PtNiGe (Pmmn), (100) surface, 5.6 Å slab | r2SCAN meta-GGA | surface energy per unit area 1.30 J/m2
ordered Ta$_{0.5}$Nb$_{0.5}$C (P4/mmm), (110) surface, 8.9 Å slab | DFT (PBEsol) | surface energy per unit area 1.76 J/m2
In2GaAsSb2 (Imm2), (100) surface, 8.9 Å film | r2SCAN meta-GGA (remark: doubtful: it includes the strain energy of another functional's geometry) | surface energy per unit area 0.44 J/m2
TiWSi$_4$ (F222), (110) surface, 8.2 Å slab | PET-OMat-S (machine-learned potential) | surface energy per unit area 2.35 J/m2
Pd2GaSb (Pmn21), (100) surface, 3.7 Å film | revPBE (remark: doubtful: it includes the strain energy of another functional's geometry) | surface energy per unit area 0.83 J/m2
ullmannite-type PdSbS, (001) surface, 6.3 Å slab | r2SCAN meta-GGA (remark: doubtful: it includes the strain energy of another functional's geometry) | surface energy per unit area 0.54 J/m2
ordered Hg$_{0.5}$Zn$_{0.5}$S (R3m), (11$\bar{2}$0) surface, 4.0 Å slab | PBE+U (remark: doubtful: it includes the strain energy of another functional's geometry) | surface energy per unit area 0.16 J/m2
In$_3$Ga$_2$P$_3$As$_2$ (R3m), (11$\bar{2}$0) surface, 6.1 Å slab | r2SCAN+D3(BJ) (remark: doubtful: it includes the strain energy of another functional's geometry) | surface energy per unit area 0.84 J/m2
ordered Zr$_{0.5}$Ti$_{0.5}$O$_2$ (P2$_1$/m), (010) surface, 5.4 Å slab | WC (remark: doubtful: it includes the strain energy of another functional's geometry) | surface energy per unit area 1.22 J/m2
L11 PtCu (R$\bar{3}$m), (10$\bar{1}$0) surface, 4.7 Å slab | EAM (force field) | surface energy per unit area 2.59 J/m2
MgHgSe2 (P3m1), (11-20) surface, 6.4 Å film | MACE-MPA-0 (machine-learned potential) | surface energy per unit area 0.28 J/m2
Na2ThF6(10-10) surface (P-62m), film thickness 10.4 Å | r2SCAN+D4 (remark: doubtful: it includes the strain energy of another functional's geometry) | surface energy per unit area 0.38 J/m2